Calculated properties

B2GP-PLYP-D3(BJ)//ωB97X-D3(BJ) gives gaseous Ga(iPr)2 (name: diisopropylgallium) (remark: not checked against measurements) an IE_v of 6.54 eV, an adiabatic ionization energy of 5.61 eV, an EA_v of 0.67 eV, an adiabatic electron affinity (AEA) of 1.07 eV and a vertical detachment energy of the anion of 1.32 eV.